First-principles data

Ta4F20(s) → Ta4F20(g), molecular solid crystallizing in C2/m, primitive cell containing 1 formula unit | rev-vdW-DF2 (remark: this method missed its lab check on differences between like compounds) | ZPE(gas) − ZPE(crystal): -4.7 kJ mol⁻¹
solid Sn(Me)Cl3, molecular crystal, space group Pna21 | rev-vdW-DF2 (remark: this method missed its lab check on differences between like compounds) | ZPE(gas) − ZPE(crystal): -2.8 kJ mol⁻¹
bulk solid Ni(C5H5)2, P21/c molecular crystal, primitive cell of 2 formula units, disorder represented by an ordered model | rev-vdW-DF2 (remark: this method missed its lab check on differences between like compounds) | ZPE(gas) − ZPE(crystal): -3.8 kJ mol⁻¹
bulk solid Ru(C6H4F3S)(C5H5), molecular solid, space group: P-1, formula units per primitive cell: 2 | rev-vdW-DF2 (remark: this method missed its lab check on differences between like compounds) | ZPE(gas) − ZPE(crystal): -3.2 kJ mol⁻¹
solid C12H28GeO4 (SMILES CC(C)[O][Ge]([O]C(C)C)([O]C(C)C)[O]C(C)C), molecular solid, space group: I41/a, formula units per primitive cell: 2 | rev-vdW-DF2 (remark: this method missed its lab check on differences between like compounds) | ZPE(gas) − ZPE(crystal): -3.8 kJ mol⁻¹
solid In(iPr-amd)2Cl, molecular solid, space group: C2/c, formula units per primitive cell: 2 | rev-vdW-DF2 (remark: this method missed its lab check on differences between like compounds) | ZPE(gas) − ZPE(crystal): -3.5 kJ mol⁻¹
the sublimation Y2(C4H14NSi2)6(s) → Y2(C4H14NSi2)6(g) (C4H14NSi2 has SMILES C[SiH](C)[N-][SiH](C)C), molecular crystal, space group P-1, 2 formula units per primitive cell | rev-vdW-DF2 (remark: this method missed its lab check on differences between like compounds) | ZPE(gas) − ZPE(crystal): -3.1 kJ mol⁻¹
solid Ti(C7H7)(C5H4Me) (C7H7 has SMILES C1=CC=C[CH-]C=C1), molecular crystal, space group P21/c, 4 formula units per primitive cell, hypothetical packing copied from the Zr analogue | rev-vdW-DF2 (remark: this method missed its lab check on differences between like compounds) | ZPE(gas) − ZPE(crystal): -2.9 kJ mol⁻¹
solid Ni(C12H28NP2SeTe)2 (C12H28NP2SeTe has SMILES CC(C)P(=[Se])(N=P([Te-])(C(C)C)C(C)C)C(C)C), molecular solid crystallizing in P-1, primitive cell containing 1 formula unit | rev-vdW-DF2 (remark: this method missed its lab check on differences between like compounds) | ZPE(gas) − ZPE(crystal): -3.1 kJ mol⁻¹
sublimation Cu4(C3F5O2)4(s) → Cu4(C3F5O2)4(g) (C3F5O2 has SMILES O=C([O-])C(F)(F)C(F)(F)F), P-1 molecular crystal, primitive cell of 2 formula units, disorder represented by an ordered model | rev-vdW-DF2 (remark: this method missed its lab check on differences between like compounds; the crystal's bond lengths may be wrong, to judge by measurements) | ZPE(gas) − ZPE(crystal): -1.4 kJ mol⁻¹
solid Hf(C5H4SiMe3)(C7H7) (C5H4SiMe3 has SMILES C[Si](C)(C)c1cc[cH-]c1, C7H7 has SMILES C1=CC=C[CH-]C=C1), hypothetical P21/c molecular crystal with 4 formula units in the primitive cell, packing taken from the Zr analog | rev-vdW-DF2 (remark: this method missed its lab check on differences between like compounds) | ZPE(gas) − ZPE(crystal): -3.9 kJ mol⁻¹
bulk solid RhF6, molecular crystal, space group Pnma, 4 formula units per primitive cell, hypothetical packing copied from the Ir analogue | rev-vdW-DF2 (remark: this method missed its lab check on differences between like compounds) | ZPE(gas) − ZPE(crystal): -2.0 kJ mol⁻¹